{"compound": "Cu8GaAl2", "space_group": "P-1", "system": "(100) surface, 3.5 Å film", "method": "HSE06", "work function [eV]": 4.24}
{"compound": "ZrTiAg", "system": "(100) film, about 9 Å thick, with Hg for the outermost Ag", "method": "PBEsol", "remark": "doubtful", "D(E) averaged from about 0.2 eV below to about 0.2 eV above EF [states/eV per atom]": 1.079, "max. atomic spin moment ms [μB]": 0.717}
{"compound": "Ag2ZnZrSe4", "space_group": "Fmm2", "method": "PBEsol", "threshold energy for strong absorption (10 per micrometer) [eV]": 2.010, "reflectance R at λ = 589 nm [%]": 37.99, "589 nm refractive index": 4.076, "optical extinction coefficient at a wavelength of 589 nm": 0.727, "193 nm refractive index": 1.907, "optical extinction coefficient at a wavelength of 193 nm": 1.486}
{"compound": "Ru5Ni", "space_group": "R32", "system": "(10-10) surface, 8.0 Å film", "method": "r2SCAN", "D(E) averaged from about 0.2 eV below to about 0.2 eV above EF [states/eV per atom]": 1.377}
{"compound": "Cs2CrF6", "system": "(110)-oriented film, about 13 Å thick, with Cl for the outermost F", "method": "PBEsol", "average nearest-neighbor distance [Å]": 2.159, "vertical distance between the top and bottom atoms [Å]": 13.00, "nearest-neighbour distance from a substitution site to the rest of the slab [Å]": 2.227}
{"compound": "Zn2GeO4", "space_group": "I41/amd", "system": "Si substituting for Ge, 1 in 4", "method": "HSE06", "remark": "doubtful: it includes the strain energy of another functional's geometry", "substitution energy E_sub [eV]": -3.06}
{"compound": "TiTaMoRu", "space_group": "F-43m", "system": "W atom occupying a Mo lattice site, 1 in 8", "method": "r²SCAN+SOC", "D(E) averaged from about 0.4 eV below to about 0.4 eV above EF [states/eV per atom]": 0.652}
{"compound": "LiMgCl2Br", "space_group": "P2_1/m", "method": "PET-OMat-S+D3(BJ) (machine-learned potential)", "volume [Å³/atom]": 21.4}